DFT results

| Crystal | Space group | System | Method | Result | experiment |
|---|---|---|---|---|---|
| CsCl-type ZnO | - | - | r²SCAN | theoretical band gap 0.0 eV | ZnO (P63mc): band gap 3.37 eV (300 K) |
| TiW2CuCo8 | P3m1 | - | r²SCAN | net moment 1.1 μB per atom | - |
| HfTiNi | #62 | - | SevenNet-l3i5 (machine-learned potential) | energy of formation -0.4 eV per atom | - |
| Sr₂Cu₂O₅ | #55 | -1% uniaxial strain along [001] | PBEsol+DMFT | theoretical band gap 0.0 eV | - |
| PbSnTe₂ | #2 | P-1 order | HSE06 | theoretical band gap 0.5 eV | - |
| Ca2NiO4 | I4/mmm | spins ferromagnetic | mBEEF | net moment 0.0 μB per atom | - |
| TiSi₂O₆ | #5 | +1.8% shear strain between [001] and [010] | r²SCAN | mean distance to the nearest neighbour 1.640 Å; shortest distance from Si to its first shell of neighbours 1.616 Å; longest distance from Si to its first shell of neighbours 1.624 Å | - |
| Y4AlS3 | I4/mmm | - | WC | density of states within about 0.2 eV of the Fermi level 0.291 states/eV per atom | - |